Calculated properties

crystal	symmetry	case	method	result
2H graphite (C)	-	+1% uniaxial strain parallel to [1-100]	r2SCAN+rVV10	strain-induced change in total energy 2.889 meV/atom; σ_uniaxial (tensile > 0) 10.55 GPa
Zn2Hg2SeTe3	P3m1	ε_biax = -2.4% in the (10-10) plane, all other strains zero	DFT (r2SCAN)	strain-induced change in total energy 12.42 meV/atom; half-trace of the in-plane stress tensor (compression negative) -2.873 GPa
Ag2HgGeS2Te2	C2	-3% uniaxial strain parallel to [010]	DFT (PBEsol)	strain-induced change in total energy 1.729 meV/atom; σ_uniaxial (tensile > 0) -0.678 GPa
Ca3Tl3SeS2Cl3	Cm	+2% uniaxial deformation along [100], cell otherwise fixed	rVV10	strain-induced change in total energy 1.805 meV/atom; σ_uniaxial (tensile > 0) 0.999 GPa
LiScSn2O6	R3	+2.4% uniaxial strain along [0001]	r2SCAN+rVV10	strain-induced change in total energy 3.976 meV/atom; σ_uniaxial (tensile > 0) 4.711 GPa
ordered Ge0.5Si0.5O2	I41md	+1% uniaxial strain parallel to [110]	rigid-ion Morse (force field)	strain-induced change in total energy 0.941 meV/atom; σ_uniaxial (tensile > 0) 3.338 GPa
CsCu2BiCl6	R-3	-2% uniaxial strain along [0001]	SevenNet-0 (machine-learned potential)	strain-induced change in total energy 0.216 meV/atom; σ_uniaxial (tensile > 0) -0.092 GPa
Sc2ZnAl	P4/mmm	(110) plane strained biaxially by +2%	PET-OMAD-S (machine-learned potential)	strain-induced change in total energy 7.535 meV/atom; half-trace of the in-plane stress tensor (compression negative) 3.160 GPa
Cu4SnGeS6	Cm	(100) plane strained biaxially by +1%	DFT (PBEsol)	strain-induced change in total energy 1.791 meV/atom; half-trace of the in-plane stress tensor (compression negative) 1.520 GPa
InAl2B2As5	R3m	+1.12% shear strain between [11-20] and [0001]	DFT-LDA	strain-induced change in total energy 0.300 meV/atom; shear stress τ 0.441 GPa
Ga2Al2As3Sb	C2	ε_biax = -3% in the (001) plane, all other strains zero	optB86b-vdW	strain-induced change in total energy 22.20 meV/atom; half-trace of the in-plane stress tensor (compression negative) -5.078 GPa
C40 CrSi2	-	+4.5% uniaxial strain parallel to [11-20]	DFT (r2SCAN)	strain-induced change in total energy 27.19 meV/atom; σ_uniaxial (tensile > 0) 15.90 GPa
ordered AlAs0.5Sb0.5	P3m1	(0001) plane strained biaxially by +0.5%	LDA+SOC	strain-induced change in total energy 0.503 meV/atom; half-trace of the in-plane stress tensor (compression negative) 0.680 GPa
Zn3SSeTe	Cm	shear strain of +3.38% between the [001] and [010] directions	DFT (PBEsol)	strain-induced change in total energy 3.179 meV/atom; shear stress τ 1.316 GPa
cubic CaSiO3 perovskite	Pm-3m	+4.5% biaxial strain in the (110) plane, other dimensions held	DFT-LDA	strain-induced change in total energy 61.34 meV/atom; half-trace of the in-plane stress tensor (compression negative) 22.56 GPa
stannite Cu2HgSnSe4	I-42m	+4.5% shear strain between [001] and [110]	DFT (PBEsol)	strain-induced change in total energy 4.541 meV/atom; shear stress τ 1.331 GPa
Na2GeMoN4	I-4	+1.6% uniaxial strain parallel to [001]	DFT (PBEsol)	strain-induced change in total energy 0.607 meV/atom; σ_uniaxial (tensile > 0) 0.872 GPa
MgZn4S3Se2	R3m	+3.6% uniaxial deformation along [1-100], cell otherwise fixed	DFT (r2SCAN)	strain-induced change in total energy 9.229 meV/atom; σ_uniaxial (tensile > 0) 3.748 GPa
Rb2CaThO4	P2/m	(010) plane strained biaxially by +2.4%	DFT (r2SCAN)	strain-induced change in total energy 9.002 meV/atom; half-trace of the in-plane stress tensor (compression negative) 3.138 GPa
NaCl-type SnSe	-	-1.5% uniaxial strain parallel to [111]	optPBE-vdW	strain-induced change in total energy 0.934 meV/atom; σ_uniaxial (tensile > 0) -0.693 GPa
NbRuIrCo	Pmmm	(001) plane strained biaxially by -0.8%	MACE-MPA-0 (machine-learned potential)	strain-induced change in total energy 2.464 meV/atom; half-trace of the in-plane stress tensor (compression negative) -3.537 GPa
Al6As5Sb	P3m1	(0001) plane strained biaxially by -3%	DFT (PBEsol)	strain-induced change in total energy 21.09 meV/atom; half-trace of the in-plane stress tensor (compression negative) -4.683 GPa
SrSnV2O8	P-3m1	(11-20) plane strained biaxially by -4.5%	MACE-MPA-0 (machine-learned potential)	strain-induced change in total energy 23.24 meV/atom; half-trace of the in-plane stress tensor (compression negative) -4.784 GPa
BeHgZnS3	Imm2	(100) plane strained biaxially by +1.5%	DFT (r2SCAN)	strain-induced change in total energy 3.966 meV/atom; half-trace of the in-plane stress tensor (compression negative) 2.146 GPa
In3BN3P	P3m1	(11-20) plane strained biaxially by +1%	AM05	strain-induced change in total energy 2.341 meV/atom; half-trace of the in-plane stress tensor (compression negative) 2.712 GPa
PdNi2Al	P4/mmm	-0.5% uniaxial strain parallel to [001]	PET-OMat-S (machine-learned potential)	strain-induced change in total energy 0.119 meV/atom; σ_uniaxial (tensile > 0) -0.615 GPa
L12 VPt3	-	+3% uniaxial deformation along [001], cell otherwise fixed	MEAM (force field)	strain-induced change in total energy 13.41 meV/atom; σ_uniaxial (tensile > 0) 9.626 GPa
GeSi5	P3m1	-2.25% biaxial strain in the (0001) plane	GFN1-xTB (tight binding)	strain-induced change in total energy 13.12 meV/atom; half-trace of the in-plane stress tensor (compression negative) -4.308 GPa
ordered SnSe0.5S1.5	R-3m	(0001) plane strained biaxially by +2.4%	MACE-MPA-0 (machine-learned potential)	strain-induced change in total energy 7.092 meV/atom; half-trace of the in-plane stress tensor (compression negative) 1.814 GPa
ZrFeRhGa	F-43m	(001) plane strained biaxially by -0.75%	HSEsol	strain-induced change in total energy 1.912 meV/atom; half-trace of the in-plane stress tensor (compression negative) -2.912 GPa
Al2BP2As	I-4m2	ε_biax = -2.4% in the (001) plane, all other strains zero	DFT-LDA	strain-induced change in total energy 15.23 meV/atom; half-trace of the in-plane stress tensor (compression negative) -5.899 GPa
ordered Cd0.5Mg0.5S	Pmn21	+1.2% uniaxial strain parallel to [001]	DFT (r2SCAN)	strain-induced change in total energy 0.325 meV/atom; σ_uniaxial (tensile > 0) 0.370 GPa